Simulation summary

| compound | symmetry | functional | net magnetic moment [μB/atom] |
|---|---|---|---|
| Sb₄O₅Br₂ | No. 14 | r²SCAN+rVV10 | 0.00 |